Cs2NaCrF6 (Fm-3m): theory against experiment

Lattice constant a: experiment: 8.706 Å (cubic elpasolite, high-pressure form) | calculated: r2SCAN 8.681 Å; PBE 8.832 Å; HSE06 8.76 Å